Simulation summary

According to HSE06, Sc2 Si3 (Imm2) (on the lattice of Y2Si3) has an electronic density of states near the Fermi level (within about 0.2 eV) of 0.317 states/eV per atom.
According to rVV10, Co1 Ta2 (I4/mcm) has an electronic density of states near the Fermi level (within about 0.2 eV) of 0.881 states/eV per atom.
According to r2SCAN, Hf1 O4 Ta1 (I41md) (on the lattice of HfVO4) (remark: without LO-TO splitting) has a highest-frequency Γ mode without LO–TO splitting of 794 cm⁻¹.
At the r2SCAN level, CaHgO2 (R-3m) (+4.5% uniaxial strain along [11-20], other dimensions held) shows an energy relative to the unstrained structure of 9.398 meV atom⁻¹ and a stress along the uniaxial loading direction (positive for tension) of 3.984 GPa.
According to HSE06, WC-type zirconium monotelluride (+1.5% uniaxial strain along [11-20], other dimensions held) (remark: without LO-TO splitting) has a highest-frequency Γ mode without LO–TO splitting of 209 cm⁻¹.
According to HSEsol, As1 Ta3 (Pm-3n) (on the lattice of V3As) (remark: without LO-TO splitting) has a highest-frequency Γ mode without LO–TO splitting of 370 cm⁻¹.
According to HSE06+BSE, Freon 13 (Cmc21) (at 2 GPa) has a binding energy of the lowest Q = 0 exciton of 3.878 eV, an excitation energy of the lowest-lying bright excitonic state of 7.115 eV and a n at 589 nm including e–h interaction of 1.560.
According to LDA+U, Cu1 O6 Sc3 (P-1) has an atomic volume of 10.4 A^3/atom.
At the LDA level, HfW2ZrSi4 (Pm) shows an electronic density of states near the Fermi level (within about 0.2 eV) of 0.280 states/eV per atom.
According to PET-OMat-S (machine-learned potential), Heusler TaCo2Ga (-2.4% biaxial strain in the (001) plane) (remark: without LO-TO splitting) has a highest-frequency Γ mode without LO–TO splitting of 211 cm⁻¹.
At the HSE12s level, Ag1 Cl5 Li4 (R3m) (+2% uniaxial strain along [1-100], other dimensions held) shows a calculated E_g^dir of 4.394 eV.
According to HSE06, Ba1 Cu1 F4 (P4/mbm) has a magnetic moment of 0.17 μ_B/atom.